rhombohedral Tl2HgSn3Br8 (space group R3m, No. 160) was studied in r2SCAN+rVV10, where its minimum Sn–Br interatomic distance equals 2.85 Å, its minimum Tl–Br interatomic distance equals 3.06 Å and its minimum Hg–Br interatomic distance equals 3.35 Å.

Within DFT-r2SCAN, MgPtGe2 (space group Cmcm) is found to have a minimum Pt–Ge interatomic distance of 2.61 Å and a minimum Mg–Pt interatomic distance of 2.68 Å.

ZrPd8 (space group I4/mmm) was studied in DFT-r2SCAN, where its minimum Zr–Pd interatomic distance equals 2.78 Å and its minimum Pd–Pd interatomic distance equals 2.79 Å.

Within DFT-r2SCAN, tetragonal Zr2TaMn (space group P4mm, No. 99) is found to have a minimum Ta–Mn interatomic distance of 2.61 Å, a minimum Zr–Mn interatomic distance of 2.79 Å and a minimum Zr–Ta interatomic distance of 3.05 Å.

Within DFT-r2SCAN, tetragonal Pt7CuGe2 (space group I4/mmm, No. 139) is found to have a minimum Pt–Ge interatomic distance of 2.52 Å, a minimum Pt–Cu interatomic distance of 2.76 Å and a minimum Pt–Pt interatomic distance of 2.76 Å.

Within DFT-r2SCAN, rhombohedral Sc4Au3Ge (space group R-3m, No. 166) is found to have a minimum Sc–Au interatomic distance of 2.80 Å and a minimum Sc–Ge interatomic distance of 2.91 Å.

monoclinic SrCoSb2 (space group P21/m, No. 11) was studied in r2SCAN+rVV10, where its minimum Co–Sb interatomic distance equals 2.53 Å, its minimum Sb–Sb interatomic distance equals 2.92 Å and its minimum Sr–Co interatomic distance equals 3.34 Å.

YSc2ZrSb2 (space group I4mm) was studied in DFT-r2SCAN, where its minimum Sc–Sb interatomic distance equals 2.98 Å, its minimum Y–Sb interatomic distance equals 3.02 Å and its minimum Zr–Sb interatomic distance equals 3.07 Å.

Within r2SCAN+rVV10, monoclinic C28H18Br4CuF2N2O2 (space group C2, No. 5) is found to have a minimum Cu–O interatomic distance of 1.90 Å.

Within r2SCAN+rVV10, monoclinic TlPdTe (space group C2/m, No. 12) is found to have a minimum Pd–Te interatomic distance of 2.62 Å and a minimum Tl–Pd interatomic distance of 2.87 Å.

Within DFT-r2SCAN, monoclinic Li2AgNpO6 (space group C2/m, No. 12) (remark: Its Ag is formally divalent, but has no moment here. Opposed spins weren't tried, and may lie lower and have a far wider gap, so this state and its values may be false) is found to have a minimum Np–O interatomic distance of 1.82 Å, a minimum Li–O interatomic distance of 1.97 Å and a minimum Ag–O interatomic distance of 1.98 Å.

cubic Sr2CaIrO6 (space group Fm-3m, No. 225) was studied in DFT-r2SCAN, where its minimum Ir–O interatomic distance equals 1.91 Å, its minimum Ca–O interatomic distance equals 2.20 Å and its minimum Sr–O interatomic distance equals 2.91 Å.